DFT results

Within HSE06@PBE, zinc-blende AlAs (F-43m) is found to have a calculated widest gap in the density of states around E_F of 2.092 eV and a calculated energy of the lowest unoccupied state relative to the highest occupied state of 2.092 eV. Experimentally, it has a band gap of 2.16 eV (298 K). Within PBEsol, a neutral Vac_Ca center (site 1 of 3) in rhombohedral tricalcium silicate (supercell size: 27 atoms) is found to have a mean outward NN displacement Δr around the defect of 0.261 Å and a maximum host-atom displacement of 0.560 Å. Within r2SCAN+SOC, Bi substituting for Si in Ru4GeSi3 (R3) (1 in 12) (remark: doubtful: it includes the strain energy of another functional's geometry) is found to have an energy of substitution of 3.9 eV. Within PBE, tetragonal iridium oxide(001) (P42/mnm) (8.0-Å-thick slab) is found to have a work function of 5.0 eV.